Task: estimate the r2SCAN meta-GGA result for the (1 1 0) surface plane of orthorhombic Hf2 Ir1 N1 Zr1 (space group Cmcm) (12.4 Å film).
Answer: electron work function 3.52 eV

Task: estimate the BEEF-vdW result for the (11-20) surface plane of trigonal Co2 Cu2 In3 Sb3 (space group P3m1) (4.1 Å film).
Answer: electron work function 4.42 eV